First-principles data

HISS gives the Ti$_{3}$Ga (100) surface (space group Pmmn, No. 59) (9.2 Å film) an electron work function of 4.5 eV.

HISS predicts that a (001) film of ZrIn2 (about 14 Å thick, with Zn for the outermost In) has an electron work function of 3.8 eV.

DFT (LDA) predicts that the (001) surface of Ag3Al (space group C2/c) (9.4 Å film) has an electron work function of 4.9 eV.

DFT-PBEsol predicts that the AgCu$_{2}$Al$_{2}$ (100) surface (space group P4/mbm, No. 127) (7.1 Å film) has an electron work function of 4.6 eV.